Calculated properties

1. potassium cuprate(III) in #63: r2SCAN+D3(BJ)-ATM calculated E_g 1.3 eV
2. Ti4AuC2As in P-6m2, (11-20) surface, 6.2 Å film: r2SCAN+SOC density of electronic states g(E) within roughly 0.2 eV on either side of the Fermi level 0.561 states/eV per atom
3. Zr₂FeAgF₁₁ in #12: r2SCAN+rVV10 largest local spin magnetic moment μ_spin 3.579 Bohr magnetons
4. Ba2OsInO6 in Fm-3m, neutral In vacancy, 40-atom cell: r2SCAN meta-GGA (remark: not the ground state) average nearest-neighbor outward relaxation at the defect site 0.117 angstrom, maximum host-atom displacement Δr_max 0.117 angstrom
5. FeSeS in #198, (001) face, slab thickness = 11.0 Å: DFT-LDA (remark: doubtful: it includes the strain energy of another functional's geometry) surface energy σ 1.4 J/m^2
6. IrKS₂ in #160: r2SCAN+SOC hole effective mass (harmonic mean over directions) 1.107 m₀
7. Bi₂AgF₈ in #12: GGA-PBEsol a 14.89 angstrom, unit-cell edge length b 3.594 angstrom, c lattice constant 5.860 angstrom, ρ 7.506 g/cm3, ⟨d_NN⟩ 2.294 angstrom, angle β between the conventional lattice vectors a and c 106.9 degrees
8. silver indium selenide in #166, Sc incorporated on the In sublattice (Sc_In), on 1 of 7 sublattice sites: r2SCAN meta-GGA ΔE_sub -3.1 eV
9. InAg₅Au₄ in #12, (100) face, slab thickness = 7.2 Å: HSE06 hybrid DFT (remark: doubtful: it includes the strain energy of another functional's geometry) surface energy σ 0.9 J/m^2
10. Mn2FeCo2Ni7 in P4mm, Cu substituting for Mn (next to 12 Ni), 1 in 8: vdW-DF2 density of electronic states g(E) within roughly 0.4 eV on either side of the Fermi level 1.186 states/eV per atom, spin polarisation in the vicinity of the Fermi level 7.67 %, cell spin magnetic moment 51.96 Bohr magnetons, largest local spin magnetic moment μ_spin 2.963 Bohr magnetons
11. Zn₆ScY in #123: HISS density of electronic states g(E) within roughly 0.4 eV on either side of the Fermi level 0.245 states/eV per atom
12. GaNi₄La₂Si₃ in #115, neutral antisite Ga on the Ni sublattice (Ga_Ni) (site 2 of 3), 30 atoms per supercell: OFR2 density of electronic states g(E) within roughly 0.4 eV on either side of the Fermi level 0.613 states/eV per atom